First-principles data

HSE06 predicts that the point defect Ta_i in β-Si3N4 (charge +3, spin 1, about S6 symmetry, nucleus: N with 3 Si at 1.78 to 1.80 Å and 1 Ta at 2.34 Å, 2.34 Å from the atom with the most spin, mean of 6 alike) has a principal component of A(¹⁴N) with the smallest absolute value of -0.43 MHz, an intermediate-magnitude principal value of the ¹⁴N hyperfine tensor of -0.92 MHz, a principal ¹⁴N hyperfine coupling constant of largest magnitude of -1.81 MHz and a core-polarization correction to the ¹⁴N Fermi-contact hyperfine coupling of 0.25 MHz.